Calculated properties

Calculations on hexagonal K2Ni12As7 (P-6) (compare: mixture) with LDA against the same mixture yield an energy in LDA above the mixture of its competing phases of 64 meV per atom.